## orthorhombic Ag<sub>2</sub>BaSnS<sub>4</sub>(001)/hexagonal cadmium sulfide (11-20) interface
r2SCAN+rVV10 results
ideal work of separation: 0.73 J m⁻²
d<sub>min</sub> (film–substrate): 2.58 Å
potential step due to the interface dipole: -0.19 eV

## tetragonal zirconium trialuminide (001)/cubic zinc sulfide (110) interface
r2SCAN+rVV10 results
remark: this method failed a lab check: work of separation
ideal work of separation: 1.28 J m⁻²

## interface between silver(111) and Si-terminated ruthenium monosilicide (111) (caesium chloride structure)
r2SCAN+rVV10 results
ideal work of separation: 2.15 J m⁻²
work of adhesion W<sub>ad</sub> (at most 2γ_metal): 2.15 J m⁻²
contact angle: 42 °
interfacial spacing d: 2.04 Å

## interface between silver(111) and zirconia(−111) (baddeleyite structure)
r2SCAN+rVV10 results
remark: this method failed a lab check: a work of adhesion's change between two substrates
ideal work of separation: 0.72 J m⁻²
work of adhesion W<sub>ad</sub> (at most 2γ_metal): 0.72 J m⁻²
contact angle: 115 °
expt.: Ag on ZrO2: work of adhesion 0.43 J/m² (liquid metal)

## chalcopyrite-type zinc tin antimonide (110)/monoclinic arsenic triselenide (010) interface
r2SCAN+rVV10 results
ideal work of separation: 0.38 J m⁻²
d<sub>min</sub> (film–substrate): 2.82 Å
potential step due to the interface dipole: -0.01 eV

## P21/c Co2Al9(001) on Fd-3m ZnRh2O4(100)
r2SCAN+rVV10 results
remark: this method failed a lab check: work of separation
ideal work of separation: 5.54 J m⁻²

## cubic zirconium nitride (100)/tetragonal tantalum dioxide (110) interface
r2SCAN+rVV10 results
ideal work of separation: 1.77 J m⁻²
d<sub>min</sub> (film–substrate): 2.10 Å

## orthorhombic titanium monosilicide (001)/hexagonal chromium aluminum carbide (0001) interface
r2SCAN+rVV10 results
ideal work of separation: 4.27 J m⁻²
d<sub>min</sub> (film–substrate): 2.33 Å
work function difference (TiSi minus Cr<sub>2</sub>AlC): -0.74 eV

## interface between bismuth(0001) and scandium oxide (110) (bixbyite structure)
r2SCAN+rVV10 results
remark: this method failed a lab check: a work of adhesion's change between two substrates
ideal work of separation: 0.41 J m⁻²
work of adhesion W<sub>ad</sub> (at most 2γ_metal): 0.41 J m⁻²
contact angle: 71 °

## high-temperature barium germanate (001)/rhombohedral LaCuO<sub>2</sub>(11-20) interface
r2SCAN+rVV10 results
ideal work of separation: 0.69 J m⁻²
d<sub>min</sub> (film–substrate): 2.56 Å
potential step due to the interface dipole: -0.53 eV

## tetragonal Mn<sub>2</sub>Au(001)/rhombohedral AgScO<sub>2</sub>(01-12) interface
r2SCAN+rVV10 results
remark: this method failed a lab check: work of separation
ideal work of separation: 2.01 J m⁻²

## loellingite iron diarsenide (101)/tetragonal Rb<sub>2</sub>HgO<sub>2</sub>(001) interface
r2SCAN+rVV10 results
ideal work of separation: 0.37 J m⁻²
d<sub>min</sub> (film–substrate): 3.49 Å
potential step due to the interface dipole: 2.03 eV

## interface between copper(111) and carbon(110) (diamond structure)
r2SCAN+rVV10 results
remark: this method failed its lab check
ideal work of separation: 3.27 J m⁻²
work of adhesion W<sub>ad</sub> (at most 2γ_metal): 3.27 J m⁻²
contact angle: 40 °
expt.: Cu on C (graphite): work of adhesion 0.315 J/m² (liquid metal, contact angle)

## Fm-3m Ni(100) on Pm-3n W(100)
r2SCAN+rVV10 results
ideal work of separation: 6.09 J m⁻²
d<sub>min</sub> (film–substrate): 2.38 Å
work function difference (Ni minus W): -0.14 eV

## tetragonal CdZnTe<sub>2</sub>(100) [zincblende (110)]/chalcopyrite silver indium telluride (110) interface
r2SCAN+rVV10 results
work of separation W<sub>sep</sub>: 0.78 J m⁻²
closest approach of atoms across the junction: 2.62 Å
interface dipole barrier: 0.02 eV

## Os(0001) on Pt2Si(112) (ThH2 structure)
r2SCAN+rVV10 results
ideal work of separation: 3.86 J m⁻²
work of adhesion W<sub>ad</sub> (at most 2γ_metal): 3.86 J m⁻²
contact angle: 87 °
interfacial spacing d: 2.06 Å